Formula & Case & Functional & Remark & H(298 K) − ΣH(free reactants, 298 K) [kJ mol⁻¹] \\
\hline
intermediate of the gas-phase ligand exchange ScCp2Cl + Zn(C2H5)2 → Sc(C2H5)Cp2 + Zn(C2H5)Cl & multiplicity 1, old and new bonds coexisting, off-pathway & PBE0-D3(BJ)//ωB97X-D3(BJ) & not checked against measurements & -73.8 \\
intermediate in the gas-phase exchange of ligands between Ti(CH$_{3}$)$_{3}$I and Al(CH$_{3}$)$_{3}$ to give Ti(CH$_{3}$)$_{4}$ and Al(CH$_{3}$)$_{2}$I & multiplicity 1, old and new bonds coexisting, off-pathway & PW6B95-D3(BJ)//ωB97X-D3(BJ) & not checked against measurements & -39.5 \\